Computed values

orthorhombic LaY2Mg3RhIr2 (space group Amm2) | DFT (r2SCAN) | volume: 21.1 Å³ per atom
tetragonal Sc2ZrAlC (space group P4/mmm) | DFT (r2SCAN) | volume: 18.2 Å³ per atom
monoclinic Ce5ThN6 (space group C2/m) | DFT (r2SCAN) | volume: 16.7 Å³ per atom
monoclinic KPdNpTe3 (space group P21/m) | r2SCAN+rVV10 | volume: 33.0 Å³ per atom